First-principles data

1. hydroxylated (101) face of α-cristobalite SiO2 with 4.9 OH nm⁻² present as single silanols, band of the skeletal bend at N bonded to two C and Si (mixed with the skeletal bend at Si bonded to two C, N and O; rock of CH3 bonded to C; one mode per cell) at the reacting site after the step O-H* + SiMe3(NEt2) → O-SiMe2(NEt2)* + CH4, supercell cross-section 1.6 nm²: rev-vdW-DF2 (remark: such values missed their lab check in r2SCAN+rVV10; the product may have lower forms) harmonic frequency ω 502 cm⁻¹
2. wurtzite GaN, P-for-N substitution next to a N vacancy, charge 0, Cs symmetry, local vibrational mode: the 3rd highest of 3, in a phonon gap: HSE06 at r²SCAN's lattice (remark: its lab check passed, but had no case like this) harmonic frequency ω 448 cm⁻¹